With HSE06, we obtain for Ag in an interstitial position in rhombohedral BaTiO3 (remark: a lower state may be missing; this method missed its lab check on levels) a zero-phonon line (ZPL) for electron capture at q = +2 of 2.23 eV, a lattice relaxation energy for electron capture by the +2 charge state of 1.20 eV, an average phonon energy ⟨ħω⟩ for electron trapping at a defect of charge +2 of 68 meV, a lower limit of the Huang-Rhys parameter for electron capture at q = +2 of 17.7, a classical ΔEb for nonradiative electron capture at charge +2 of 0.22 eV and a PL peak position for radiative electron capture by the +2 charge state of 1.03 eV.
With HSE06 on r2SCAN geometries, we obtain for a Zn atom (bonded to 4 O; 3.14 Å from the defect) at an O vacancy with one H 2.4 Å away (charge -1; as H on metal; the missing O was bonded to 2 In and 2 Zn; the metals nearest to the vacant site are In at 1.8 Å, Zn at 2.2 Å, In at 2.4 Å, Zn at 2.4 Å and Zn at 3.5 Å) in amorphous indium-zinc oxide (1:2 In:Zn) (remark: such values missed their lab check; a learned potential made the glass; it may ionize in a larger cell; metals trap two of the electrons, and in HSE06 such forms are almost never as stable as charge +1; the sign means little, as η is near 1) a nuclear quadrupole coupling constant C_Q of ⁶⁷Zn of -19.1 MHz.
Calculations on the band of the O-H stretch of hydrogen-bonded OH bonded to two Al and Ti (the higher in wavenumber of 2 such; one mode per cell) at the reacting site after the step O-SiMe3* + TiCl4 → O-TiCl3* + SiMe3Cl (earlier: SiMe3(NMe2) binds at O-H and loses NMe2 as HNMe2) on hydroxyl-covered (0001) face of alpha-Al2O3 with 15.3 bridged OH groups/nm² (cell covering 1.4 square nanometres) with r2SCAN+rVV10 (remark: such values missed their lab check in r2SCAN+rVV10; the product may have lower forms) yield an ω_harm of 3511 1/cm and a harmonic frequency ω of the deuterated analog (D for H) of 2558 1/cm.
With PBEsol on HSE06 geometries, we obtain for S on Ge's site next to interstitial O in diamond-cubic Ge in Fd-3m (at the measured lattice, charge +1, spin 1/2, about C1 symmetry, nucleus: S with 3 Ge at 2.34 to 2.47 Å, part of the defect, 2.88 Å from the atom with the most spin) (remark: the isotropic part lacks core polarization) an isotropic ³³S hyperfine constant of 149 MHz and a b(³³S) [A∥ = a + 2b] of 2.79 MHz.
With transition-state theory with Eckart tunneling on PBE0-D3(BJ)//ωB97X-D3(BJ), we obtain for TaHI4 + AlH3 → TaH2I3 + AlH2I (gas-phase ligand exchange) (remark: not checked against measurements; in ωB97M-V at 300 °C it's limited by collisions, so only an upper bound; overstated, as the saddle lies below the reactants) a log10 of the high-pressure-limit rate constant (cm³ molecule⁻¹ s⁻¹) at 100 °C of -9.4, a log10 of the high-pressure-limit rate constant (cm³ molecule⁻¹ s⁻¹) at 200 °C of -9.3, a log10 of the high-pressure-limit rate constant (cm³ molecule⁻¹ s⁻¹) at 300 °C of -9.3 and a log10 of the high-pressure-limit rate constant (cm³ molecule⁻¹ s⁻¹) at 400 °C of -9.3.
With PBEsol, we obtain for perovskite-phase BaTiO3 with 2 indium substituted for titanium and 1 oxygen vacancy for every 8 formula units (lowest-energy configuration found, zero stress, space group P1, pseudocubic axes a ≤ b ≤ c, single-domain response at 0 K and constant strain) (remark: the same calculation in r2SCAN+rVV10 missed its lab check; the cell is polar, so this may be a frozen ferroelectric's response) an average static permittivity ⟨εs⟩ of 32.0, a total (electronic + ionic) dielectric constant along a of 31.1, an εb(0) of 31.2 and a c-axis static dielectric constant of 33.7.
With HISS, we obtain for a N atom occupying an O lattice site in rutile SnO2 in P42/mnm, #136 (spin magnetic moments of 2 and 1 μB in charge states +1 and 0, respectively) (remark: one charge is never the lowest (negative U); such values missed their lab check) a reorganization energy in charge state +1, from the optimized geometry of charge state 0 of 1.18 eV, a SHR in charge state +1, from the geometry of charge state 0 of 39, an energy of the effective phonon mode at charge +1, 1D configuration coordinate for the +1/0 transition of 26 meV, a reorganization energy in charge state 0, from the optimized geometry of charge state +1 of 1.63 eV, a SHR in charge state 0, from the geometry of charge state +1 of 41 and an energy of the effective phonon mode at charge 0, 1D configuration coordinate for the +1/0 transition of 36 meV.
With r2SCAN+rVV10, we obtain for the band of the Si-O stretch of O bonded to Hf and Si (mixed with the Hf-O stretch of O bonded to Hf and Si; one mode per cell) at the reacting site before the step O-H* + O-HfI3* → (O)2HfI2* + HI (earlier: HfI4 binds at O-H and loses I as HI) on a-SiO2 surface at a coverage of 4.1 OH/nm² (cell covering 1.5 square nanometres) (remark: such values missed their lab check in r2SCAN+rVV10; one small patch, and a learned potential made the glass) an ω_harm of 1067 1/cm and a harmonic frequency ω of the deuterated analog (D for H) of 1067 1/cm.
With transition-state theory with Eckart tunneling on ωB97M-V//ωB97X-D3(BJ), we obtain for the gas-phase proton-transfer reaction IrCl(CO)3 + H2O2 → Ir(OOH)(CO)3 + HCl (remark: this method missed its lab check on rates) a log10 of the high-pressure-limit rate constant (cm³ molecule⁻¹ s⁻¹) at 100 °C of -23.1, a log10 of the high-pressure-limit rate constant (cm³ molecule⁻¹ s⁻¹) at 200 °C of -21.4, a log10 of the high-pressure-limit rate constant (cm³ molecule⁻¹ s⁻¹) at 300 °C of -20.2 and a log10 of the high-pressure-limit rate constant (cm³ molecule⁻¹ s⁻¹) at 400 °C of -19.4.
Calculations on As on Ga's site in zinc-blende GaP in F-43m (net spin 0 μB at charge +2 and 1 μB at charge +1) with r2SCAN + one-dimensional multiphonon theory with HSE06 coupling (remark: the same atoms are lower as another defect; other routes probably dominate; depends on where the coupling is taken; such values missed their lab check badly, and real capture can be far faster) yield a hole trapping cross-section at 300 K, direct multiphonon mechanism, trap charge +1 before capture of 1.5e-18 cm².
Calculations on Si2H6/fluorinated rutile-TiO2(110) (F_t 5.2 nm⁻², F_br 5.2 nm⁻²) (associative (non-dissociative) adsorption at 0.87 nm⁻²) with r2SCAN+rVV10 (remark: the surface is metastable, as it has a lower form; at best metastable, as a reacted form is lower in r2SCAN+rVV10) yield a shortest non-bonded adsorbate Si to surface F distance of 3.12 Å, a largest change in Si-Si bond length on adsorption of 0.004 Å and a largest-magnitude change in Si-H bond length on adsorption (signed) of 0.002 Å.
With LAK on r2SCAN geometries, we obtain for an O atom (of a hydroxyl; neighbours Zn at 2.04 Å (which has 4 O), Zn at 2.11 Å (5 O), Zn at 2.14 Å (4 O); H at 0.974 Å; 0.97 Å from the defect) at interstitial H (charge -1; as a hydroxyl; nearest metals Zn at 2.4 Å, Zn at 2.5 Å, Zn at 2.6 Å, Zn at 2.8 Å and In at 3.3 Å) in amorphous indium-zinc oxide (1:1 In:Zn) (remark: such values missed their lab check; a learned potential made the glass; it may ionize in a larger cell; metals trap two of the electrons, and in HSE06 such forms are almost never as stable as charge +1) a C_Q(¹⁷O) of -6.21 MHz and an asymmetry parameter of the nuclear quadrupole interaction of 0.38.